DFT results

With hybrid DFT (HSE06), we obtain for substitutional aluminum neighboring substitutional sulfur in Si-I (charge 0, spin 1/2, about Cs symmetry, nucleus: Si with 4 Si at 2.35 to 2.36 Å, 5.77 Å from the atom with the most spin, mean of 2 alike) a ∫(ρ↑ − ρ↓) dV over the atom's Voronoi cell of 0.018 electrons, a s contribution to the site's PAW-sphere spin magnetisation of 0.003 electrons and a p contribution to the site's PAW-sphere spin magnetisation of 0.005 electrons.

With DD-PBE0 on HSE06 geometries, we obtain for nitrogen at an interstitial site in 4H-SiC [P6_3mc] (4H polytype, charge 0, spin 1/2, about Cs symmetry, nucleus: Si with 4 C at 1.87 to 1.89 Å, 3.09 Å from the atom with the most spin) a ∫(ρ↑ − ρ↓) dV over the atom's Voronoi cell of 0.002 electrons.